First-principles data

PBE+D3(BJ) predicts that AlB7N6P2 (space group Pm) (P = 1 GPa) has a calculated band gap of 0.0 eV. DFT-PBEsol gives NbTa2N3 (space group P-62m) (biaxially strained by -1.5% in the (0001) plane) a volume of 10 Å³ per atom. DFT-PBEsol gives In2GaN2Sb (space group P3m1) a volume of 18 Å³ per atom. DFT-PBE predicts that a 2D form of InS (indium(II) sulfide) has an energy of formation of -0.5 eV per atom. PBE+D3 predicts that Ge2SiN4 (space group Cc) (remark: doubtful) has a hole mass (harmonic mean over directions) of 1.336 m_e. rSCAN gives TaNbO5 (space group P2/m) (remark: doubtful: it includes the strain energy of another functional's geometry) an energy of formation of -2.9 eV per atom. DFT-PBE gives Na2NiO2 (space group I4/mmm) (remark: not the ground state) a largest spin moment on one atom of 1.187 μB. DFT-PBE predicts that Sn3ZrS8 (space group R-3m) (remark: without LO-TO splitting) has a top optical phonon of 316 cm⁻¹.